La3GaO [C2/m] by HISS -> DOS near E_F (about ±0.4 eV) 0.625 states/eV per atom
AgSn2Sb3 [Cc] by optB88-vdW -> DOS near E_F (about ±0.4 eV) 0.181 states/eV per atom
Mg2Y3Sc [P4/mmm], neutral yttrium antisite on the scandium site (Y(Sc)), calculated in a cell of 54 atoms by r2SCAN+rVV10 -> DOS near E_F (about ±0.4 eV) 1.238 states/eV per atom
Mo3ReS4Se4 [Imm2] by MS0 (remark: doubtful: the average over energy may be far from the value at the Fermi level itself, and can even change the other way) -> DOS near E_F (about ±0.4 eV) 0.231 states/eV per atom
gamma titanium monoaluminide by DFT-PBEsol -> DOS near E_F (about ±0.4 eV) 0.892 states/eV per atom
Fe2AlB2 [P4/mbm], Pb substituting for Al, 1 in 6 by mBEEF -> DOS near E_F (about ±0.4 eV) 0.231 states/eV per atom, spin polarisation in the vicinity of the Fermi level -10.30 %, total spin moment m_s of the cell 18.26 Bohr magnetons, largest on-site spin moment 1.628 Bohr magnetons
Pd6Au5In [Immm], neutral In-on-Pd antisite (next to 6 Au, 2 In and 4 Pd), 36-atom cell by DFT (r2SCAN) -> DOS near E_F (about ±0.4 eV) 0.313 states/eV per atom
Zr2AgAuZn4 [Amm2] by r2SCAN+rVV10+SOC -> DOS near E_F (about ±0.4 eV) 0.456 states/eV per atom
Au5Ag2Al [Pbam] by DFT-PBEsol -> DOS near E_F (about ±0.4 eV) 0.256 states/eV per atom
Zr3AlN2 [P63/mmc], tin on the zirconium site (Sn(Zr)) (6-fold site), substituted fraction x = 1/24 by DFT (r2SCAN) (remark: doubtful: the cell's symmetry or starting geometry may have kept it from a lower structure) -> DOS near E_F (about ±0.4 eV) 0.434 states/eV per atom
Ti3Mo2Si3 [Amm2], neutral silicon monovacancy (V(Si)) (site 3 of 4), calculated in a cell of 32 atoms by DFT-PBEsol -> DOS near E_F (about ±0.4 eV) 0.790 states/eV per atom
Au6In2Sn [C2/m], neutral gold monovacancy (V(Au)) (next to 5 Au, 4 In and 1 Sn), calculated in a cell of 27 atoms by BEEF-vdW -> DOS near E_F (about ±0.4 eV) 0.330 states/eV per atom
MgLaGa2Al [I-4m2] by OFR2 -> DOS near E_F (about ±0.4 eV) 0.434 states/eV per atom
Y6As2Sb3Bi [P-1] by hybrid DFT (HSE06) -> DOS near E_F (about ±0.4 eV) 0.091 states/eV per atom
Sn4SiGe5 [Cm] by HSE12 -> DOS near E_F (about ±0.4 eV) 0.020 states/eV per atom
Sr2RhCoSi2 [P-4m2] by DFT (LDA) -> DOS near E_F (about ±0.4 eV) 0.572 states/eV per atom